DFT results

| Compound | System | Method | Remark | Result |
|---|---|---|---|---|
| face-centered cubic Al(111) with a 0.5 ML homoepitaxial adlayer of randomly occupied lattice sites | average of 2 samples, 111 Å² surface supercell | PBEsol + Boltzmann transport | the same calculation in r2SCAN missed its lab check | degree of diffuse electron scattering, 1 - p (0 when purely specular) 0.911; surface-scattering contribution to the resistivity–thickness product per surface, thick-film limit 8.13 μΩ cm nm |
| fcc Rh(100) with one adsorbed S atom per cell | 116 Å² surface cell | r2SCAN + Boltzmann transport | this method missed its lab check | degree of diffuse electron scattering, 1 - p (0 when purely specular) 0.582; surface-scattering contribution to the resistivity–thickness product per surface, thick-film limit 3.88 μΩ cm nm; σ_d (diffuse scattering, per defect) 20.0 Å²; Δ(ρt)/n_d with n_d in nm⁻² (clean surface as reference) 1.33 μΩ cm nm |
| Al-terminated C2/m CuAl(001) with one adsorbed N atom per cell | cut with its top layer 0.22 Å above the next (Al) layer, termination variant 1, 146 Å² surface cell, cell with β = 125° | LAK + Boltzmann transport | the same calculation in r2SCAN missed its lab check on pure metals; the bare face reconstructs in this cell | degree of diffuse electron scattering, 1 - p (0 when purely specular) 0.732; thickness-normalized surface resistivity contribution, Δρ·t per surface, thick film, current-direction average 17.21 μΩ cm nm; resistivity increase due to surface scattering times film thickness, per surface, for thick films carrying current along [010] 12.29 μΩ cm nm; resistivity increase due to surface scattering times film thickness, per surface, for thick films carrying current along [100] 22.12 μΩ cm nm; σ_d (diffuse scattering, per defect) 23.5 Å²; Δ(ρt)/n_d with n_d in nm⁻² (clean surface as reference) 5.52 μΩ cm nm |
| Al-terminated L12 Al3Sc(100) roughened by a half-monolayer strip of its own atoms between two straight steps | steps about 12.3 Å apart, 100 Å² surface cell | r2SCAN + Boltzmann transport | this method missed its lab check on pure metals | degree of diffuse electron scattering, 1 - p (0 when purely specular) 0.542; thickness-normalized surface resistivity contribution, Δρ·t per surface, thick film, current-direction average 14.53 μΩ cm nm; surface-scattering resistivity × thickness per surface of a thick film, for transport along the steps in the [010] direction 8.54 μΩ cm nm; thick-film resistivity increase times thickness per surface for current along [001], perpendicular to the steps 20.56 μΩ cm nm |
| D022 Al3V(112) with a flat, clean surface | primitive in-plane cell | PBEsol + Boltzmann transport | the same calculation in r2SCAN missed its lab check on pure metals | degree of diffuse electron scattering, 1 - p (0 when purely specular) 0.670; thickness-normalized surface resistivity contribution, Δρ·t per surface, thick film, current-direction average 93.84 μΩ cm nm; resistivity increase due to surface scattering times film thickness, per surface, for thick films carrying current along [111̄] 120.49 μΩ cm nm; resistivity increase due to surface scattering times film thickness, per surface, for thick films carrying current along [11̄0] 67.52 μΩ cm nm; degree of diffuse electron scattering 1 - p without relaxation (0 when purely specular) 0.646; slope of film resistivity versus inverse thickness per surface, thick-film limit, if surface scattering were fully diffuse 140.10 μΩ cm nm |
| bcc W(100) with one adsorbed O atom per cell | 161 Å² surface cell | LAK + Boltzmann transport | the same calculation in r2SCAN missed its lab check; the bare face reconstructs in this cell | degree of diffuse electron scattering, 1 - p (0 when purely specular) 0.513; surface-scattering contribution to the resistivity–thickness product per surface, thick-film limit 11.76 μΩ cm nm; σ_d (diffuse scattering, per defect) 24.3 Å²; Δ(ρt)/n_d with n_d in nm⁻² (clean surface as reference) 5.57 μΩ cm nm |
| Os2Al3-type Ru2Al3(110) with one adsorbed O atom per cell | 155 Å² surface cell | PBEsol + Boltzmann transport | the same calculation in r2SCAN missed its lab check on pure metals | degree of diffuse electron scattering, 1 - p (0 when purely specular) 0.711; thickness-normalized surface resistivity contribution, Δρ·t per surface, thick film, current-direction average 35.19 μΩ cm nm; resistivity increase due to surface scattering times film thickness, per surface, for thick films carrying current along [11̄0] 24.14 μΩ cm nm; resistivity increase due to surface scattering times film thickness, per surface, for thick films carrying current along [001] 46.24 μΩ cm nm; σ_d (diffuse scattering, per defect) 49.5 Å²; Δ(ρt)/n_d with n_d in nm⁻² (clean surface as reference) 24.49 μΩ cm nm |
| single Cl adatom per surface supercell on Al-terminated θ-phase CuAl₂(110) | cut with its top layer 1.35 Å above the next (Al) layer, termination variant 1, 163 Å² surface cell | r2SCAN + Boltzmann transport | this method missed its lab check on pure metals | degree of diffuse electron scattering, 1 - p (0 when purely specular) 0.482; thickness-normalized surface resistivity contribution, Δρ·t per surface, thick film, current-direction average 6.32 μΩ cm nm; resistivity increase due to surface scattering times film thickness, per surface, for thick films carrying current along [001] 5.38 μΩ cm nm; resistivity increase due to surface scattering times film thickness, per surface, for thick films carrying current along [11̄0] 7.26 μΩ cm nm; σ_d (diffuse scattering, per defect) 15.7 Å²; Δ(ρt)/n_d with n_d in nm⁻² (clean surface as reference) 2.05 μΩ cm nm |
| C54 TiSi2(001) with one surface Ti vacancy per cell | 157 Å² surface cell, with a the shortest axis and c the longest | PBEsol + Boltzmann transport | the same calculation in r2SCAN missed its lab check on pure metals; the bare face reconstructs in this cell | degree of diffuse electron scattering, 1 - p (0 when purely specular) 0.703; thickness-normalized surface resistivity contribution, Δρ·t per surface, thick film, current-direction average 11.60 μΩ cm nm; resistivity increase due to surface scattering times film thickness, per surface, for thick films carrying current along [100] 12.44 μΩ cm nm; resistivity increase due to surface scattering times film thickness, per surface, for thick films carrying current along [010] 10.76 μΩ cm nm; σ_d (diffuse scattering, per defect) 71.9 Å²; Δ(ρt)/n_d with n_d in nm⁻² (clean surface as reference) 11.86 μΩ cm nm |
| hcp Ru(0001) under a thin melt-quenched TaN layer | layer of 43 atoms per nm², mean of 2 samples, 101 Å² surface cell | PBEsol + Boltzmann transport | the same calculation in r2SCAN missed its lab check; a learned potential made the layer | degree of diffuse electron scattering, 1 - p (0 when purely specular) 0.759; surface-scattering contribution to the resistivity–thickness product per surface, thick-film limit 5.45 μΩ cm nm |
| one nitrogen atom per cell adsorbed on MnP-type PtSi(010) | simulation cell covering 134 Å² of surface | PBEsol + Boltzmann transport | the same calculation in r2SCAN missed its lab check on pure metals | degree of diffuse electron scattering, 1 - p (0 when purely specular) 0.674; thickness-normalized surface resistivity contribution, Δρ·t per surface, thick film, current-direction average 20.18 μΩ cm nm; resistivity increase due to surface scattering times film thickness, per surface, for thick films carrying current along [100] 20.71 μΩ cm nm; resistivity increase due to surface scattering times film thickness, per surface, for thick films carrying current along [001] 19.68 μΩ cm nm; σ_d (diffuse scattering, per defect) 51.0 Å²; Δ(ρt)/n_d with n_d in nm⁻² (clean surface as reference) 15.25 μΩ cm nm |
| MnP-type NiSi(010) with one adsorbed Al atom per cell | 114 Å² surface cell | LAK + Boltzmann transport | the same calculation in r2SCAN missed its lab check on pure metals | degree of diffuse electron scattering, 1 - p (0 when purely specular) 0.746; thickness-normalized surface resistivity contribution, Δρ·t per surface, thick film, current-direction average 16.23 μΩ cm nm; resistivity increase due to surface scattering times film thickness, per surface, for thick films carrying current along [100] 12.84 μΩ cm nm; resistivity increase due to surface scattering times film thickness, per surface, for thick films carrying current along [001] 19.63 μΩ cm nm; σ_d (diffuse scattering, per defect) 39.5 Å²; Δ(ρt)/n_d with n_d in nm⁻² (clean surface as reference) 8.59 μΩ cm nm |
| D019 Al3Y(0001) with 8.0 O atoms per nm², deposited at random and annealed | average of 2 samples, 137 Å² surface supercell | LAK + Boltzmann transport | the same calculation in r2SCAN missed its lab check on pure metals | degree of diffuse electron scattering, 1 - p (0 when purely specular) 0.696; surface-scattering contribution to the resistivity–thickness product per surface, thick-film limit 39.90 μΩ cm nm |
| fcc Cu(111) with one substitutional Si atom per cell in its top layer | simulation cell covering 89 Å² of surface | LAK + Boltzmann transport | the same calculation in r2SCAN missed its lab check | degree of diffuse electron scattering, 1 - p (0 when purely specular) 0.458; surface-scattering contribution to the resistivity–thickness product per surface, thick-film limit 5.38 μΩ cm nm; σ_d (diffuse scattering, per defect) 22.6 Å²; Δ(ρt)/n_d with n_d in nm⁻² (clean surface as reference) 2.66 μΩ cm nm |
| H/Ru(112̄0) (hcp Ru) at 7.5 H atoms/nm² after random deposition and annealing | average of 2 samples, 80 Å² surface supercell | r2SCAN + Boltzmann transport | this method missed its lab check | degree of diffuse electron scattering, 1 - p (0 when purely specular) 0.739; thickness-normalized surface resistivity contribution, Δρ·t per surface, thick film, current-direction average 5.69 μΩ cm nm; resistivity increase due to surface scattering times film thickness, per surface, for thick films carrying current along [0001] 3.04 μΩ cm nm; resistivity increase due to surface scattering times film thickness, per surface, for thick films carrying current along [11̄00] 8.34 μΩ cm nm |
| O/RhAl(110), CsCl-type substrate, O coverage of 4.0 atoms/nm² after random deposition and anneal | average of 2 samples, 100 Å² surface supercell | PBEsol + Boltzmann transport | the same calculation in r2SCAN missed its lab check on pure metals; a wider cell would probably scatter more | degree of diffuse electron scattering, 1 - p (0 when purely specular) 0.515; thickness-normalized surface resistivity contribution, Δρ·t per surface, thick film, current-direction average 14.27 μΩ cm nm; resistivity increase due to surface scattering times film thickness, per surface, for thick films carrying current along [001] 19.19 μΩ cm nm; resistivity increase due to surface scattering times film thickness, per surface, for thick films carrying current along [11̄0] 9.35 μΩ cm nm |
| bcc Mo(111) with one adsorbed C atom per cell | 155 Å² surface cell | LAK + Boltzmann transport | the same calculation in r2SCAN missed its lab check | degree of diffuse electron scattering, 1 - p (0 when purely specular) 0.894; surface-scattering contribution to the resistivity–thickness product per surface, thick-film limit 10.63 μΩ cm nm; σ_d (diffuse scattering, per defect) -8.4 Å²; Δ(ρt)/n_d with n_d in nm⁻² (clean surface as reference) -1.00 μΩ cm nm |
| one oxygen atom per cell adsorbed on CsCl-type RuSi(110) | simulation cell covering 96 Å² of surface | PBEsol + Boltzmann transport | the same calculation in r2SCAN missed its lab check on pure metals; a wider cell would probably scatter more | degree of diffuse electron scattering, 1 - p (0 when purely specular) 0.358; thickness-normalized surface resistivity contribution, Δρ·t per surface, thick film, current-direction average 11.12 μΩ cm nm; resistivity increase due to surface scattering times film thickness, per surface, for thick films carrying current along [001] 5.44 μΩ cm nm; resistivity increase due to surface scattering times film thickness, per surface, for thick films carrying current along [11̄0] 16.79 μΩ cm nm; σ_d (diffuse scattering, per defect) 9.8 Å²; Δ(ρt)/n_d with n_d in nm⁻² (clean surface as reference) 3.03 μΩ cm nm |
| P-3m1 Pt2Al3(01-12) with 8.0 O atoms per nm², deposited at random and annealed | average of 2 samples, 151 Å² surface supercell | LAK + Boltzmann transport | the same calculation in r2SCAN missed its lab check on pure metals | degree of diffuse electron scattering, 1 - p (0 when purely specular) 0.863; thickness-normalized surface resistivity contribution, Δρ·t per surface, thick film, current-direction average 25.15 μΩ cm nm; resistivity increase due to surface scattering times film thickness, per surface, for thick films carrying current along [21̄1̄0] 20.07 μΩ cm nm; resistivity increase due to surface scattering times film thickness, per surface, for thick films carrying current along [011̄1̄] 30.23 μΩ cm nm |
| Si-terminated A15 Mo3Si(111) with a flat, clean surface | primitive surface cell | PBEsol + Boltzmann transport | the same calculation in r2SCAN missed its lab check on pure metals | degree of diffuse electron scattering, 1 - p (0 when purely specular) 0.967; surface-scattering contribution to the resistivity–thickness product per surface, thick-film limit 16.47 μΩ cm nm; degree of diffuse electron scattering 1 - p without relaxation (0 when purely specular) 0.979; slope of film resistivity versus inverse thickness per surface, thick-film limit, if surface scattering were fully diffuse 17.03 μΩ cm nm |
| fcc Rh(100) under a thin melt-quenched Al2O3 layer | layer of 52 atoms per nm², mean of 2 samples, 116 Å² surface cell | r2SCAN + Boltzmann transport | this method missed its lab check; a learned potential made the layer | degree of diffuse electron scattering, 1 - p (0 when purely specular) 0.701; surface-scattering contribution to the resistivity–thickness product per surface, thick-film limit 4.67 μΩ cm nm |
| CsCl-type NiAl(110) with one adsorbed Ni atom per cell | 93 Å² surface cell | LAK + Boltzmann transport | the same calculation in r2SCAN missed its lab check on pure metals | degree of diffuse electron scattering, 1 - p (0 when purely specular) 0.400; thickness-normalized surface resistivity contribution, Δρ·t per surface, thick film, current-direction average 5.56 μΩ cm nm; resistivity increase due to surface scattering times film thickness, per surface, for thick films carrying current along [001] 4.38 μΩ cm nm; resistivity increase due to surface scattering times film thickness, per surface, for thick films carrying current along [11̄0] 6.74 μΩ cm nm; σ_d (diffuse scattering, per defect) 16.1 Å²; Δ(ρt)/n_d with n_d in nm⁻² (clean surface as reference) 2.25 μΩ cm nm |
| Al-terminated L12 Al3Sc(100) under a thin melt-quenched TiN layer | layer of 43 atoms per nm², mean of 2 samples, 134 Å² surface cell | LAK + Boltzmann transport | the same calculation in r2SCAN missed its lab check on pure metals; a learned potential made the layer; so thin a layer can crystallize, which makes the result depend on the cell | degree of diffuse electron scattering, 1 - p (0 when purely specular) 0.817; surface-scattering contribution to the resistivity–thickness product per surface, thick-film limit 21.95 μΩ cm nm |
| fcc Rh(100) with a thin melt-quenched SiC overlayer | layer atom density 43 per nm², sample mean (N = 2), simulation cell area 116 Å² | r2SCAN + Boltzmann transport | this method missed its lab check; a learned potential made the layer | degree of diffuse electron scattering, 1 - p (0 when purely specular) 0.618; surface-scattering contribution to the resistivity–thickness product per surface, thick-film limit 4.12 μΩ cm nm |
| O/PdSi(010), MnP-type substrate, O coverage of 8.0 atoms/nm² after random deposition and anneal | average of 2 samples, 137 Å² surface supercell | LAK + Boltzmann transport | the same calculation in r2SCAN missed its lab check on pure metals | degree of diffuse electron scattering, 1 - p (0 when purely specular) 0.887; thickness-normalized surface resistivity contribution, Δρ·t per surface, thick film, current-direction average 20.08 μΩ cm nm; resistivity increase due to surface scattering times film thickness, per surface, for thick films carrying current along [100] 15.03 μΩ cm nm; resistivity increase due to surface scattering times film thickness, per surface, for thick films carrying current along [001] 25.14 μΩ cm nm |
| D022 Al3Hf(112) roughened by 0.5 monolayer of its own atoms on random lattice sites | average of 2 samples, 116 Å² surface supercell | r2SCAN + Boltzmann transport | this method missed its lab check on pure metals | degree of diffuse electron scattering, 1 - p (0 when purely specular) 0.873; thickness-normalized surface resistivity contribution, Δρ·t per surface, thick film, current-direction average 23.14 μΩ cm nm; resistivity increase due to surface scattering times film thickness, per surface, for thick films carrying current along [111̄] 27.10 μΩ cm nm; resistivity increase due to surface scattering times film thickness, per surface, for thick films carrying current along [11̄0] 19.17 μΩ cm nm |
| fcc Al(100) with a thin melt-quenched Al₂O₃ overlayer | layer atom density 51 per nm², sample mean (N = 2), simulation cell area 128 Å² | r2SCAN + Boltzmann transport | this method missed its lab check; a learned potential made the layer | degree of diffuse electron scattering, 1 - p (0 when purely specular) 0.746; surface-scattering contribution to the resistivity–thickness product per surface, thick-film limit 8.44 μΩ cm nm |
| I4/mmm Pt2Si(112) roughened by a half-monolayer strip of its own atoms between two straight steps | distance between step edges ≈ 11.2 Å, surface repeat unit of 91 Å² | PBEsol + spin-orbit coupling + Boltzmann transport | the same calculation in r2SCAN missed its lab check on pure metals | degree of diffuse electron scattering, 1 - p (0 when purely specular) 0.890; thickness-normalized surface resistivity contribution, Δρ·t per surface, thick film, current-direction average 27.71 μΩ cm nm; surface-scattering resistivity × thickness per surface of a thick film, for transport along the steps in the [111̄] direction 21.66 μΩ cm nm; thick-film resistivity increase times thickness per surface for current along [11̄0], perpendicular to the steps 33.75 μΩ cm nm |
| O/NiSi₂(111) (fluorite, Si-terminated, 15.9 O atoms/nm², random deposition + anneal) | mean (n = 2), as-cut d_12 = 0.78 Å from top layer to next (Ni) layer, surface cell A = 151 Å² | PBEsol + Boltzmann transport | the same calculation in r2SCAN missed its lab check on pure metals | degree of diffuse electron scattering, 1 - p (0 when purely specular) 0.746; surface-scattering contribution to the resistivity–thickness product per surface, thick-film limit 21.12 μΩ cm nm |
| Al-terminated θ-CuAl2(001) under a thin melt-quenched Al2O3 layer | layer of 49 atoms per nm², mean of 2 samples, 144 Å² surface cell | PBEsol + Boltzmann transport | the same calculation in r2SCAN missed its lab check on pure metals; a learned potential made the layer | degree of diffuse electron scattering, 1 - p (0 when purely specular) 0.728; surface-scattering contribution to the resistivity–thickness product per surface, thick-film limit 13.83 μΩ cm nm |
| chlorine adsorption system on fcc iridium (111) with one adsorbed atom per cell | simulation cell covering 102 Å² of surface | LAK + Boltzmann transport | the same calculation in r2SCAN missed its lab check | degree of diffuse electron scattering, 1 - p (0 when purely specular) 0.667; surface-scattering contribution to the resistivity–thickness product per surface, thick-film limit 3.95 μΩ cm nm; σ_d (diffuse scattering, per defect) 19.4 Å²; Δ(ρt)/n_d with n_d in nm⁻² (clean surface as reference) 1.15 μΩ cm nm |
| I4/mmm Pt2Si(112) under a thin melt-quenched Al2O3 layer | layer atom density 51 per nm², sample mean (N = 2), simulation cell area 137 Å² | PBEsol + Boltzmann transport | the same calculation in r2SCAN missed its lab check on pure metals; a learned potential made the layer | degree of diffuse electron scattering, 1 - p (0 when purely specular) 0.850; thickness-normalized surface resistivity contribution, Δρ·t per surface, thick film, current-direction average 25.65 μΩ cm nm; resistivity increase due to surface scattering times film thickness, per surface, for thick films carrying current along [111̄] 24.03 μΩ cm nm; resistivity increase due to surface scattering times film thickness, per surface, for thick films carrying current along [11̄0] 27.19 μΩ cm nm |